Calculated properties

When a neutral vacant Ni site (Va_{Ni}) in heazlewoodite-type trinickel diselenide (at the Ni-rich extreme) is calculated with r2SCAN, the formation enthalpy is 0.30 eV.